With r²SCAN+rVV10, we obtain for Pd2SiGe (Pmc21) a DOS near E_F (about ±0.4 eV) of 0.252 states/eV per atom.
With optB88-vdW, we obtain for hexagonal close-packed titanium a DOS near E_F (about ±0.4 eV) of 1.282 states/eV per atom.